Calculated properties

Within DFT-LDA, Co6NiTa2Sn2 (P3m1) (remark: doubtful: it includes the strain energy of another functional's geometry) is found to have a heat of formation of -0.1 eV per atom.

Within MACE-MPA-0 (machine-learned potential), Cu₃CdPd (#15) is found to have a heat of formation of -0.1 eV per atom.

Within PET-OMat-S (machine-learned potential), Co₂RhNiMg₄Sb₄ (#23) is found to have a heat of formation of -0.3 eV per atom.

Within r²SCAN+D3(BJ), Pd₂GeS₆ (#12) is found to have a heat of formation of -0.4 eV per atom.

MnMg₃O₄ (#65) was studied in HSE06 hybrid DFT (remark: not the ground state; doubtful: it includes the strain energy of another functional's geometry), where its heat of formation equals -2.5 eV per atom.

Within r2SCAN meta-GGA, CrVF6 (R-3) is found to have a heat of formation of -3.2 eV per atom.

Within HSE06 hybrid DFT, SnPbSi4CGe5 (R3) (remark: doubtful: it includes the strain energy of another functional's geometry) is found to have a heat of formation of 0.3 eV per atom.

LiAuBi2Se4 (P2/m) was studied in DFT (PBEsol), where its heat of formation equals -0.4 eV per atom.